Simulation summary

Within vdW-DF2, the (100) surface of D022 TaNi3 (I4/mmm) (3.6 Å film) is found to have a mean density of states in a window of roughly ±0.2 eV centred on EF of 1.335 states/eV per atom. Within HSE, a film with its surfaces parallel to the (110) planes of Pd-Al compound PdAl (about 10 Å thick, with In for the outermost Al) (remark: doubtful) is found to have a mean density of states in a window of roughly ±0.2 eV centred on EF of 0.351 states/eV per atom.